Calculated properties

PtNiFeV (space group I-4m2) by r2SCAN → resistivity times mean free path along worst axis 13.1 ×10⁻¹⁶ Ω m², spin polarisation of current 29 %
FeAsSe (space group P21/c) by r2SCAN → bulk over shear modulus 1.22, longitudinal sound speed 6.21 km/s, transverse sound speed 3.89 km/s, mean sound speed 4.28 km/s, Debye temperature 509 K, minimum lattice thermal conductivity 1.2 W/(m K)
Ga2MnSe3S (space group P1) by r2SCAN → energy above hull 4 meV/atom, cohesive energy 3.60 eV/atom, density 4.51 g/cm³
Ti6YGe4 (space group R-3m) by r2SCAN → magnetic moment 0.6 μB/atom
CuIr4Rh5 (space group P4/mmm) by r2SCAN → unscreened plasma energy of free electrons 7.09 eV, least unscreened plasma energy over polarisations 5.39 eV, plasmonic quality −ε1/ε2 at 633 nm 0.79, sunlight absorbed by an opaque piece 19 %, daylight through a 10 nm film 10 %, width of hyperbolic range 0.00 eV
RhNi5Se12 (space group C2/m) by r²SCAN+rVV10 → magnetic moment 0.0 μB/atom
GaY2P (space group Cmcm) by r2SCAN → field gradient Vzz (Ga) -3.87 ×10²¹ V/m², field gradient's asymmetry (Ga) 0.25, quadrupole coupling size (Ga) 16.0 MHz, highest NQR line (Ga) 8.09 MHz, field gradient Vzz (P) -1.72 ×10²¹ V/m², field gradient's asymmetry (P) 0.19
ZrNaRbBr6 (space group P-31c) by r²SCAN+rVV10 → distance to the next valence band 0.00 eV
BaIn2P2 (space group P21/m) by r²SCAN+rVV10 → elastic constant (C44) 21.0 GPa, elastic constant (C55) 24.7 GPa, elastic constant (C66) 49.4 GPa, elastic constant (C15) -9.0 GPa, elastic constant (C25) -2.5 GPa, elastic constant (C35) -14.1 GPa
Ac2TlIn (space group Fm-3m) by r2SCAN → states at the Fermi level per eV per atom of its element (Ac 6d) 0.75, states at the Fermi level per eV per atom of its element (Ac 5f) 0.088, states at the Fermi level per eV per atom of its element (Tl 6s) 0.041, states at the Fermi level per eV per atom of its element (Tl 6p) 0.38, states at the Fermi level per eV per atom of its element (In 5s) 0.047, states at the Fermi level per eV per atom of its element (In 5p) 0.37
Fr2HF4 (space group P4/mmm) by r2SCAN → nearest neighbours (H–F) 1.13 Å, nearest neighbours (F–F) 1.98 Å, nearest neighbours (Fr–F) 3.00 Å
Ni10NbCa (space group Pmmm) by r2SCAN → mean Bader basin volume (Ca) 12.1 Å³, mean Bader basin volume (Nb) 14.3 Å³, mean Bader basin volume (Ni) 12.6 Å³
CrScC2 (space group P63/mmc) by r2SCAN → states at the Fermi level per eV per atom of its element (Sc 3d) 0.37, states at the Fermi level per eV per atom of its element (Cr 3d) 0.86, states at the Fermi level per eV per atom of its element (C 2p) 0.093
Mn2Ni9Bi (space group P4/mmm) by r2SCAN (remark: metallic, and in good metals electrons carry most of the heat) → bulk over shear modulus 2.17, longitudinal sound speed 5.33 km/s, transverse sound speed 2.85 km/s, mean sound speed 3.18 km/s, Debye temperature 413 K, minimum lattice thermal conductivity 1.2 W/(m K)
Mn3MgF8 (space group Pm-3m) by r²SCAN+U → mean spins with what they induce (Mn) 5 μB
Hf2Co7 (space group Fmmm) by r2SCAN → magnetisation 0.98 T, spin polarisation at Fermi level -58 %